Calculated properties

[WC] TaNO (I41md) (remark: doubtful: it includes the strain energy of another functional's geometry): formation enthalpy = -1.91 eV/atom
[MACE-MPA-0 (machine-learned potential)] TiNi2Cu (P4/mmm): formation enthalpy = -0.28 eV/atom
[DFT (LDA)] Rb4KF5 (I4/m) (remark: doubtful: it includes the strain energy of another functional's geometry): formation enthalpy = -2.83 eV/atom
[SCAN+rVV10] Sr2CaAg6 (P6/mmm) (remark: doubtful: it includes the strain energy of another functional's geometry): formation enthalpy = -0.26 eV/atom
[optPBE-vdW] Hf2ZrCN2 (Immm) (remark: doubtful: it includes the strain energy of another functional's geometry): formation enthalpy = -1.66 eV/atom
[DFT (r2SCAN)] YAgTeS (Cmm2): formation enthalpy = -1.32 eV/atom
[hybrid DFT (HSE06)] Pb3GeSi14C2 (Pm) (remark: doubtful: it includes the strain energy of another functional's geometry): formation enthalpy = 0.39 eV/atom
[DFT (r2SCAN)] Ta4Co5 (I4/mmm) (remark: doubtful: it includes the strain energy of another functional's geometry): formation enthalpy = -0.03 eV/atom
[RPA@r2SCAN] ordered SrNa2Se0.5S1.5 (Cm) (remark: doubtful: it includes the strain energy of another functional's geometry): formation enthalpy = -1.79 eV/atom
[r2SCAN+D4] Te2Se (R3m): formation enthalpy = 0.05 eV/atom
[r2SCAN+rVV10] VHf2Se2S4 (C2/m): formation enthalpy = -1.47 eV/atom
[PET-OMat-S (machine-learned potential)] WMo2CrN4 (P-6m2): formation enthalpy = -0.47 eV/atom
[DFT (r2SCAN)] Sr2ZrSnO6 (P21/c): formation enthalpy = -3.06 eV/atom
[hybrid DFT (HSE06)] Sc2Co3Ge (P63/mmc): formation enthalpy = -0.18 eV/atom
[DFT (r2SCAN)] HgTl (Pm-3m): formation enthalpy = -0.02 eV/atom
[rVV10] Ta2TiPt2Se10 (Cm), sheet, 1L nanosheet: formation enthalpy = -0.51 eV/atom
[hybrid DFT (HSE06)] VSi2O6 (C2/c) (remark: doubtful: it includes the strain energy of another functional's geometry): formation enthalpy = -2.75 eV/atom
[hybrid DFT (HSE06)] Y5Ir2Sb (I4/mcm): formation enthalpy = -0.94 eV/atom
[DFT (r2SCAN)] BaNb2O6 (Pbam): formation enthalpy = -3.12 eV/atom
[PBEsol+D3(BJ)] ordered ZnS0.25Se0.5Te0.25 (Amm2) (remark: doubtful: it includes the strain energy of another functional's geometry): formation enthalpy = -0.55 eV/atom
[DFT-PBEsol] ordered Cd0.6Hg0.4S0.2Te0.8 (P1) (remark: doubtful: it relaxed to a cell whose proportions differ from the given one's by over 8%): formation enthalpy = -0.31 eV/atom
[hybrid DFT (HSE06)] AgCd2AlO4 (I-42m): formation enthalpy = -1.49 eV/atom
[DFT-PBEsol] ZrCu2Zn (Fm-3m): formation enthalpy = -0.24 eV/atom
[DFT-PBEsol] PuSb (Fm-3m): formation enthalpy = -0.71 eV/atom [observed: formation enthalpy -150 kJ/mol (298 K)]